Computed values

With PBE0-D3(BJ)/SMD//B3LYP-D4, we obtain for the cluster-model (Si10, H-capped, (100)-like) edge SiF2-Si bond under oxidation by H2O2 with HCl in aqueous solution (nonconcerted oxidation, 3 additional explicit H₂O, 1 M preformed etchant complex) (remark: this method missed its lab check) a Δ‡G at 25 °C (greatest increase from the reactants or any preceding local minimum) of 71.3 kJ/mol and a base-10 logarithm of the per-bond Eyring rate in s⁻¹ at 25 °C and a pre-associated etchant concentration of 1 mol L⁻¹ of 0.3.